pyrite-type platinum diphosphide (temperature: 600, bands: hse06, carriers: electrons, doping: 21) was studied in perturbation theory (r2SCAN), where its electronic dielectric constant supplied to AMSET equals 17.2.
Sn₂LiNaBr₃Cl₃ in R3, No. 146 was studied in r2SCAN+rVV10, where its static relative permittivity equals 12.
Within r2SCAN+rVV10, InCdHgCuS₄ (1 0 1) in I4̄, No. 82 (remark: may be polar) is found to have a surface energy per unit area of 0.7 J m-2.
Sc₄Ca₆Li₂O₁₁ in R3̄m, No. 166 (substrate: GaN(0001)) was studied in r2SCAN, where its epitaxial strain on GaN(0001) (best simple match) equals 2.3 %, its misfit strain for the best symmetry-preserving match to GaN(0001) equals 2.3 %, its misfit strain for the best simple symmetry-preserving match to GaN(0001) equals 2.3 % and its minimum matching area on GaN(0001) within 2% lattice mismatch equals 114 Å².
Within r2SCAN, WSc₃N (2 1 1) in Pm3̄m, No. 221 is found to have a surface energy per unit area of 1.5 J m-2.
Within r2SCAN, VCuLi₂Se₂S₂ in Cmm2, No. 35 (temperature: 300) is found to have a phonon thermal conductivity κph in the direction where it is highest, from the Boltzmann equation with r2SCAN at 300 K of 9.74 W m⁻¹ K⁻¹, an average LTC at 300 K excluding isotope scattering, from r2SCAN Boltzmann transport calculations of 5.07 W m⁻¹ K⁻¹, a Γ_4ph/Γ_total of heat-carrying phonons at 300 K (r2SCAN, BTE) of 25.1 %, a phonon mean-free-path at a normalised accumulated thermal conductivity of 0.5 at 300 K (Peierls–Boltzmann equation, r²SCAN) of 58.4 nm, a κ_lat along the a axis at 300 K from the phonon Boltzmann equation in r2SCAN of 2.82 W m⁻¹ K⁻¹ and a lattice thermal cond. κ_latt ∥ b (T = 300 K, r2SCAN, Boltzmann eq.) of 2.42 W m⁻¹ K⁻¹.
SrBaF (2 0 3) in P4/nmm, No. 129 was studied in r2SCAN, where its surface energy per unit area equals 0.4 J m-2.
Within r2SCAN, Bi2Zr2O7 in P212121 is found to have a D_calc of 7.17 g/cm3, an energy relative to the most stable decomposition products of 24 meV per atom and a cohesive energy of 5.86 eV atom⁻¹.
As₂SO₈ in Cc, No. 9 was studied in r2SCAN+rVV10, where its G-modulus equals 93 GPa and its tensile modulus equals 220 GPa.
Within r2SCAN, Rh₄ZrSc₃AsTe₃ in P4̄3m, No. 215 is found to have a magnetization M of 0.0 Bohr magnetons per atom.
Within r2SCAN+U, AcCuO2 in R-3m is found to have a highest zone-centre vibrational wavenumber excluding the longitudinal-optical (LO) shift of 630 cm-1, a fraction of the total IR intensity in the strongest line of 56 %, a maximum IR mode intensity of 1071 km/mol per formula unit, a total integrated infrared absorption intensity per unit volume of 24.26 km/mol per Å³ and a wavenumber of the most intense infrared absorption band of 277 cm-1.
iridium monoboride in F4̄3m, No. 216 was studied in HSE06+D3 (remark: without LO-TO splitting), where its maximum zone-center phonon frequency (no LO-TO splitting) equals 651 cm-1.
Within PBE0, lutetium orthoborate in Imma, No. 74 (remark: without LO-TO splitting) is found to have a maximum zone-center phonon frequency (no LO-TO splitting) of 1280 cm-1.
Within r2SCAN+rVV10, from the Fermi surface, Ca2TiNbO6 in R-3 is found to have a ⟨ωp⟩ of 3.34 eV.
Within r2SCAN, AlMgSiAs₃ in C222₁, No. 20 is found to have a volume per atom of 23 Å3/atom.
Sn₂Na₂S₃ in Cm, No. 8 was studied in r2SCAN, where its computed smallest direct gap equals 1.81 eV.
Within r2SCAN, Al2H3F3 in P1 is found to have a computed smallest direct gap of 5.36 eV.
Within r2SCAN, Al₄Rh₃Ru (3 1 0) in Im3̄m, No. 229 is found to have a surface energy per unit area of 2.8 J m-2.
Ga₂InSe₄ in Cc, No. 9 was studied in Boltzmann equation in r2SCAN+rVV10, where its off-diagonal fraction κOD/κL at 300 K (BTE, r2SCAN) equals 36.00 %, its ratio of largest to smallest principal lattice thermal conductivity at 300 K from the phonon Boltzmann equation at the r²SCAN level equals 1.96, its smallest principal value of the lattice thermal conductivity tensor at 300 K from the Boltzmann transport equation with r²SCAN equals 0.29 W m⁻¹ K⁻¹, its mean relative spectral width of the phonon modes at 300 K from Boltzmann transport theory at the r²SCAN level equals 4.50 % and its r²SCAN+rVV10 κl,avg at T = 300 K equals 0.44 W m⁻¹ K⁻¹.
Within r2SCAN+rVV10, AgCl in P4/nmm is found to have a magnetization M of 0.0 Bohr magnetons per atom.
IrBa₄O₆ in R3̄c, No. 167 was studied in r2SCAN, where its volume per atom equals 17 Å3/atom.
ZrTe3 in P21/m was studied in Eliashberg theory (on r2SCAN's linear response, with PBEsol's spin-orbit correction), where its λ × mean-squared phonon energy from r2SCAN (SOC correction included, if any) equals 117 meV² and its α²F-weighted log-average phonon energy from r2SCAN, including any correction for SOC equals 10.9 meV.
Sc7B10S2 in P-6m2 was studied in r2SCAN, where its bulk elastic modulus equals 172 GPa.
Within the Bethe-Salpeter equation for an X-ray absorption spectrum (on r2SCAN's bands), SO2 in Imm2 is found to have a BSE absorption cross-section at the first O K-edge peak of 3.03 Mb.